FeMn3Zn4 [P4/mmm], +3% biaxial strain in the (001) plane
functional: PBEsol
DOS near E_F (about ±0.2 eV): 0.601 states/eV per atom
spin polarization near the Fermi level: -41.19 %
highest spin magnetic moment among all atomic sites: 2.778 μ_B
strain energy per atom: 6.593 meV/atom
⟨σ_∥⟩ (tension positive): 2.851 GPa

Zr2Ti2Si3Ge [Pm], +1.2% biaxial strain in the (100) plane
functional: PBE
DOS near E_F (about ±0.2 eV): 0.375 states/eV per atom
strain energy per atom: 3.640 meV/atom
⟨σ_∥⟩ (tension positive): 2.945 GPa

1T-NbSe2
functional: r2SCAN+rVV10
DOS near E_F (about ±0.2 eV): 0.597 states/eV per atom
average Fermi velocity: 4.556 10⁵ m/s

tetragonal Ni2BaAs2, -2.4% uniaxial deformation along [110]
functional: PBE
DOS near E_F (about ±0.2 eV): 0.766 states/eV per atom

monoclinic zirconium tantalum silicide ZrTaSi2 [P21/m, #11]
functional: PBEsol
DOS near E_F (about ±0.2 eV): 0.458 states/eV per atom

La2PtGeO6 [R-3], on the lattice of La2PtSiO6
functional: AM05
DOS near E_F (about ±0.2 eV): 0.423 states/eV per atom

tetragonal molybdenum vanadium nitride MoVN2 [P4/mmm, #123]
functional: r2SCAN+rVV10
remark: doubtful
DOS near E_F (about ±0.2 eV): 0.734 states/eV per atom

hexagonal close-packed Ni
functional: PBE
DOS near E_F (about ±0.2 eV): 2.084 states/eV per atom
spin polarization near the Fermi level: -83.52 %
shear modulus (VRH average): 75.58 GPa
isotropic Young's modulus in the Voigt–Reuss–Hill (VRH) scheme: 200.8 GPa
highest spin magnetic moment among all atomic sites: 0.661 μ_B
E − E_fcc: 27.49 meV/atom
experimental value: Ni (Fm-3m): shear modulus = 78 GPa (approximate value); Ni (fcc, Fm-3m): Young's modulus = 214 GPa, ordered moment = 0.6 μB (for Ni, 0 K, neutron diffraction)

hexagonal zirconium titanium nitride ZrTiN2 [P-6m2, #187], +1.5% biaxial strain in (0001), no Poisson relaxation
functional: LDA
DOS near E_F (about ±0.2 eV): 0.261 states/eV per atom
average Fermi velocity: 4.261 10⁵ m/s
strain energy per atom: 9.398 meV/atom
⟨σ_∥⟩ (tension positive): 10.02 GPa

MoNi [P4/mmm], +0.8% biaxial strain in the (001) plane
functional: rSCAN
DOS near E_F (about ±0.2 eV): 0.957 states/eV per atom
average Fermi velocity: 4.133 10⁵ m/s

hexagonal IrRhCu6 intermetallic [P-6m2, #187], at p = 8 GPa
functional: r²SCAN
DOS near E_F (about ±0.2 eV): 0.798 states/eV per atom

hexagonal titanium palladium germanide TiPdGe [P-62m, #189]
functional: AM05
DOS near E_F (about ±0.2 eV): 0.483 states/eV per atom